Computed values

Compound & System & Theory & Remark & Result \\
\hline
transition state for diffusion of O into the N-terminated ε-TaN(10-11) surface & the least strongly bound of 4.8 O/nm² adsorbed atoms (4 per cell), the others staying on the surface, on the path between its preferred site in the top 2.15 Å and its preferred site 2.15 to 4.3 Å below the surface & rev-vdW-DF2 & the saddle leads to a state with a displaced host atom & maximum host displacement Δr$_{max}$ due to all O atoms in the cell 1.93 angstrom; energy needed to deform the host lattice to accommodate all O atoms in the cell 4.66 eV \\
the transition state for diffusion of O into the Al/Ru-terminated RuAl(110) surface & the most weakly bound atom of an adsorbed layer of 10.5 O atoms/nm² (8 per cell), with the others left on the surface, between its most stable site up to 2.15 Å deep and that 2.15 to 4.3 Å deep & rev-vdW-DF2 & - & maximum host displacement Δr$_{max}$ due to all O atoms in the cell 0.94 angstrom; energy needed to deform the host lattice to accommodate all O atoms in the cell 3.57 eV \\
transition state for C penetration into the Al-terminated NiAl(100) surface & 1.5 C atoms per nm², between the lowest-energy site up to 2.15 Å below the surface and the lowest-energy site 2.15–4.3 Å below it & rev-vdW-DF2 & - & maximum atomic displacement d$_{max}$ in the host 0.48 angstrom; host deformation energy 1.18 eV \\
subsurface interstitial O under the Ru(10-10) surface & the most weakly bound atom of an adsorbed layer of 10.1 O atoms/nm² (7 per cell), with the others left on the surface, most stable site up to 2.15 Å deep & rev-vdW-DF2 & - & maximum host displacement Δr$_{max}$ due to all O atoms in the cell 0.46 angstrom; energy needed to deform the host lattice to accommodate all O atoms in the cell 2.64 eV \\
subsurface F_i beneath Co/Si-terminated CoSi$_{2}$(110) & 1.2 F nm⁻², minimum-energy site for 2.15 Å ≤ depth ≤ 4.3 Å & rev-vdW-DF2 & - & maximum atomic displacement d$_{max}$ in the host 0.74 angstrom; host deformation energy 2.22 eV \\
transition state of O penetration into the Si-terminated tetragonal WSi$_{2}$(112) surface & the least strongly bound of 4.8 O/nm² adsorbed atoms (4 per cell), the others staying on the surface, on the path between its preferred site in the top 2.15 Å and its preferred site 2.15 to 4.3 Å below the surface & rev-vdW-DF2 & - & maximum host displacement Δr$_{max}$ due to all O atoms in the cell 0.84 angstrom; energy needed to deform the host lattice to accommodate all O atoms in the cell 3.22 eV \\
adatom of fluorine on the (111)-oriented palladium surface & 1.7 F atoms per nm², energetically preferred site & rev-vdW-DF2 & - & maximum atomic displacement d$_{max}$ in the host 0.05 angstrom; host deformation energy 0.06 eV \\
subsurface interstitial N under the Co/Si-terminated CoSi(100) surface & the most weakly bound atom of an adsorbed layer of 5.1 N atoms/nm² (4 per cell), with the others left on the surface, most stable site 2.15 to 4.3 Å deep & rev-vdW-DF2 & - & maximum host displacement Δr$_{max}$ due to all N atoms in the cell 0.49 angstrom; energy needed to deform the host lattice to accommodate all N atoms in the cell 2.37 eV \\
atomic O on the Si/Ti-terminated C54-TiSi2(131) surface & axes a < b < c, 1.4 O atoms/nm², most stable site & rev-vdW-DF2 & - & maximum atomic displacement d$_{max}$ in the host 0.20 angstrom; host deformation energy 0.24 eV \\
subsurface interstitial B under the Rh(100) surface & 1.7 B atoms/nm², most stable site up to 2.15 Å deep & rev-vdW-DF2 & - & maximum atomic displacement d$_{max}$ in the host 0.32 angstrom; host deformation energy 0.95 eV \\
N_ad on TiSi(210) (mixed Si/Ti termination) & axes b < c < a, the most weakly bound atom of an adsorbed layer of 5.1 N atoms/nm² (5 per cell), with the others left on the surface, most stable site & rev-vdW-DF2 & - & maximum host displacement Δr$_{max}$ due to all N atoms in the cell 1.00 angstrom; energy needed to deform the host lattice to accommodate all N atoms in the cell 3.01 eV \\
subsurface N_i in Mo(100) & 1.3 × 10¹⁴ N atoms/cm², most stable position down to a depth of 2.15 Å & rev-vdW-DF2 & run without spin, though it may be magnetic & maximum atomic displacement d$_{max}$ in the host 0.64 angstrom; host deformation energy 1.36 eV \\